Calculated properties

PBE+D3 predicts that ordered In0.75Ga0.25P in P-43m has an effective mass of electrons of 0.07 m0. DFT (LDA) predicts that Sn2LaKO6 in P4/mmm has an effective mass of electrons of 0.23 m0. GLLB-SC gives Zn5MgO6 in P3m1 an effective mass of electrons of 0.28 m0. DFT-PBEsol predicts that A-type yttrium oxide (-0.5% biaxial strain in the (0001) plane) has an effective mass of electrons of 0.77 m0. GLLB-SC predicts that AuScO2 in P63/mmc (+3% biaxial strain in the (0001) plane, other dimensions held) has an effective mass of electrons of 0.68 m0. WC predicts that In5AlN6 in P31m (remark: doubtful: the gap is so narrow that the bands may be inverted) has an effective mass of electrons of 0.05 m0. DFT-PBE predicts that B3Al5N8 in Pm has an effective mass of electrons of 0.85 m0. revPBE+D3(BJ) gives AlGa2BAs4 in Pm (-1.5% uniaxial strain along [100]) an effective mass of electrons of 0.20 m0. DFT-PBEsol gives YGaN2 in P3m1 an effective mass of electrons of 0.13 m0. DFT-PBEsol predicts that rock salt strontium telluride in Fm-3m has an effective mass of electrons of 0.33 m0. DFT-PBEsol predicts that zinc silicon nitride (ZnSiN2) in R3m has an effective mass of electrons of 0.22 m0. DFT-PBEsol predicts that GeSc2Se2Te2 in Imm2 (remark: doubtful: the gap is so narrow that the bands may be inverted) has an effective mass of electrons of 0.39 m0. DFT-PBE predicts that ordered CuIn0.5Ga0.5S2 in I-4 has an effective mass of electrons of 0.07 m0. DFT-r2SCAN gives Hf3ZrO8 in P1 (+3% shear strain between [010] and [001]) an effective mass of electrons of 1.49 m0. DFT (LDA) predicts that ordered PbS0.5Se0.5 in P4/nmm (remark: doubtful: the gap is so narrow that the bands may be inverted) has an effective mass of electrons of 0.11 m0. DFT-PBEsol gives rock salt thallium iodide an effective mass of electrons of 0.27 m0. DFT-PBE predicts that ordered Si0.5Ge0.5 in P21/m (+2% biaxial strain in the (001) plane, other dimensions held) has an effective mass of electrons of 0.14 m0. DFT-PBEsol gives GeSi2N4 in Pm an effective mass of electrons of 0.42 m0. vdW-DF-C09 gives Ga2O3 in P3121 an effective mass of electrons of 0.27 m0. In the lab, Ga2O3 (β, C2/m) shows an electron mass of 0.28 m_e. DFT-r2SCAN gives PtCs2C2 in P-3m1 an effective mass of electrons of 0.33 m0. DFT-PBE predicts that ZrMg2GeO6 in R3 has an effective mass of electrons of 0.54 m0. DFT (LDA) gives GaLiSiO4 in C2/m an effective mass of electrons of 0.42 m0. PBE+D3(BJ) predicts that ordered In0.5Ga0.5S0.5Se0.5 in P-6m2 has an effective mass of electrons of 0.12 m0. DFT-PBEsol predicts that a sheet of Ga6Se5S has an effective mass of electrons of 0.18 m0. DFT-r2SCAN predicts that SrC2N2S2 in C2/c (remark: doubtful) has an effective mass of electrons of 1.63 m0. DFT-PBEsol gives selenium dioxide (SeO2) in P41212 (remark: doubtful) an effective mass of electrons of 1.21 m0. LAK gives MoSnCaO6 in P312 an effective mass of electrons of 0.93 m0. WC gives Cu3TeS3Cl in R3m (+4.5% shear strain between [1-100] and [11-20]) an effective mass of electrons of 0.54 m0. DFT-PBE gives ordered In0.25Ga0.375Al0.375N in Pm (remark: doubtful: the differences between the cells may be largely numerical noise or rounding) an effective mass of electrons of 0.17 m0. DFT (LDA) predicts that ordered Mg0.4Cd0.2Zn0.4O in R3m (-1% uniaxial strain along [11-20]) has an effective mass of electrons of 0.21 m0. DFT-PBEsol gives sodium thioarsenate (Na3AsS4) in P-421c an effective mass of electrons of 0.62 m0. PBE+D3(BJ) gives antimony trisulfide (Sb2S3) in C2/m (-1.5% uniaxial strain along [100]) an effective mass of electrons of 0.25 m0.